crystal & space group & case & method & remark & result \\
\hline
monoclinic HfO2 & P21/c & Na on Hf's site, charge -3, atom: O with 2 Hf at 1.94 to 2.02 Å and 1 Na at 2.21 Å, 2.2 Å from the defect & r2SCAN ΔSCF & such values missed their lab check & O 1s binding energy shift with respect to the corresponding site in the pristine bulk -1.44 eV; O 1s BE shift referenced to the mean over O sites in the pristine host -1.68 eV; initial-state O 1s binding-energy shift with respect to the corresponding site in the pristine crystal -1.42 eV; final-state term of the O 1s CLS (referenced to the equivalent site in the defect-free bulk) -0.02 eV \\
methylated amorphous SiO2 (a model of SiOCH), with 2.8 Si-CH3 and 1.4 OH per nm² & - & (1-ethyl-1,4-cyclohexadiene)(ethylbenzene)ruthenium adsorbed on a full inhibitor layer of acetic acid (bound by AcOH + OH* → C2H3O2* + H2O; 0.7 per nm²), 1.45 nm² cell & r2SCAN+rVV10 & crowded by its periodic images; one patch of a glass that a learned potential made; the slab may have a lower form & shortest H–Si distance between the molecule and the surface (H in the molecule, Si in the surface) 2.93 Å; Ru height of the precursor above the pristine layer's top heavy atom 1.3 Å; Q$_{Bader}$(adsorbate) 0.01 e \\
a-InGaZnO (In:Ga:Zn = 3:1:2) & - & In atom (neighbours O at 2.13, 2.16, 2.22, 2.26 and 2.36 Å; nearest metal Zn at 3.09 Å; 2.0 Å from the defect) with the most spin in its sphere at an O vacancy (charge +1; the missing O was bonded to 1 In and 2 Zn; nearest metals In at 2.0 Å, Zn at 2.1 Å, Zn at 2.2 Å, In at 3.3 Å and Ga at 3.5 Å) & r2SCAN & a learned potential made the glass; this form is never the stable one in HSE06 & s-channel spin population in the atom's projector augmented-wave sphere 0.090 electrons; p spin population ρ$_p$ inside the atom's PAW sphere 0.062 electrons; local d spin magnetization in the PAW sphere 0.006 electrons \\
gas-phase reaction CFBr$_2$I⁻ → CFBrI + Br⁻ & - & - & ωB97M-V//ωB97X-D3(BJ) & not checked against measurements & E$_{diss}$ at 0 K 0.90 eV \\